Calculated properties

ZnBa2Se2F2 (P-4m2) / r2SCAN / rms vibrational amplitude of barium along a single axis at T = 0 K: 0.038 angstrom / rms vibrational amplitude of zinc along a single axis at T = 0 K: 0.048 angstrom / rms vibrational amplitude of selenium along a single axis at T = 0 K: 0.045 angstrom / rms vibrational amplitude of fluorine along a single axis at T = 0 K: 0.065 angstrom
UOBr3 (P42/mnm) / r2SCAN+rVV10 / rms vibrational amplitude of uranium along a single axis at T = 0 K: 0.033 angstrom / rms vibrational amplitude of oxygen along a single axis at T = 0 K: 0.070 angstrom / rms vibrational amplitude of bromine along a single axis at T = 0 K: 0.056 angstrom
In2O3 (Pbcn) / r2SCAN / rms vibrational amplitude of indium along a single axis at T = 0 K: 0.032 angstrom / rms vibrational amplitude of oxygen along a single axis at T = 0 K: 0.053 angstrom
yttrium ruthenium oxide Y6RuO12 (R-3) / r2SCAN / rms vibrational amplitude of yttrium along a single axis at T = 0 K: 0.036 angstrom / rms vibrational amplitude of ruthenium along a single axis at T = 0 K: 0.030 angstrom / rms vibrational amplitude of oxygen along a single axis at T = 0 K: 0.057 angstrom
manganese gallium molybdenum oxide MnGa2MoO6 (C2/c) / r2SCAN+U / rms vibrational amplitude of manganese along a single axis at T = 0 K: 0.044 angstrom / rms vibrational amplitude of gallium along a single axis at T = 0 K: 0.037 angstrom / rms vibrational amplitude of molybdenum along a single axis at T = 0 K: 0.032 angstrom / rms vibrational amplitude of oxygen along a single axis at T = 0 K: 0.055 angstrom
rubidium thallium oxide RbTlO2 (R-3m) / r2SCAN / rms vibrational amplitude of rubidium along a single axis at T = 0 K: 0.047 angstrom / rms vibrational amplitude of thallium along a single axis at T = 0 K: 0.031 angstrom / rms vibrational amplitude of oxygen along a single axis at T = 0 K: 0.061 angstrom
ordered Ba0.5Ca0.5S (R-3m) / r2SCAN+rVV10 / rms vibrational amplitude of barium along a single axis at T = 0 K: 0.039 angstrom / rms vibrational amplitude of calcium along a single axis at T = 0 K: 0.052 angstrom / rms vibrational amplitude of sulfur along a single axis at T = 0 K: 0.054 angstrom
calcium bismuth scandium oxide Ca2BiScO6 (P2_1/c) / r2SCAN / rms vibrational amplitude of calcium along a single axis at T = 0 K: 0.049 angstrom / rms vibrational amplitude of bismuth along a single axis at T = 0 K: 0.026 angstrom / rms vibrational amplitude of scandium along a single axis at T = 0 K: 0.040 angstrom / rms vibrational amplitude of oxygen along a single axis at T = 0 K: 0.059 angstrom
MgAs2Te4 (R-3m) / r2SCAN+rVV10 / rms vibrational amplitude of magnesium along a single axis at T = 0 K: 0.064 angstrom / rms vibrational amplitude of arsenic along a single axis at T = 0 K: 0.050 angstrom / rms vibrational amplitude of tellurium along a single axis at T = 0 K: 0.040 angstrom
Fe3Ge2O8 (P2_1/c) / r2SCAN+U / rms vibrational amplitude of iron along a single axis at T = 0 K: 0.040 angstrom / rms vibrational amplitude of germanium along a single axis at T = 0 K: 0.034 angstrom / rms vibrational amplitude of oxygen along a single axis at T = 0 K: 0.055 angstrom
yttrium beryllium oxide Y2BeO4 (Pnma) / r2SCAN / rms vibrational amplitude of yttrium along a single axis at T = 0 K: 0.035 angstrom / rms vibrational amplitude of beryllium along a single axis at T = 0 K: 0.059 angstrom / rms vibrational amplitude of oxygen along a single axis at T = 0 K: 0.056 angstrom
potassium niobium sulfide K3NbS4 (Pnma) / r2SCAN+rVV10 / rms vibrational amplitude of potassium along a single axis at T = 0 K: 0.069 angstrom / rms vibrational amplitude of niobium along a single axis at T = 0 K: 0.042 angstrom / rms vibrational amplitude of sulfur along a single axis at T = 0 K: 0.065 angstrom